Calculated properties

Formula  Symmetry  System  Theory  Remark  Result
cubic AgMo₃  Pm3̄n, No. 223  -  PBEsol+SOC  -  density of states within about 0.2 eV of the Fermi level 0.753 states/eV per atom
orthorhombic ordered Sn₀.₂₅Ge₀.₇₅O₂  Pmmm, No. 47  -  DFT (PBE)  -  formation energy -1.6 eV/atom
MoS₂SeTeW  -  free-standing 2D crystal, uniaxial strain εxx = +1.6%, x ∥ shortest lattice vector  DFT-LDA  doubtful  ionization potential 6.1 eV
Pt4S3Se3Te2  Pm  -  DFT (PBE)  -  calculated band gap 0.0 eV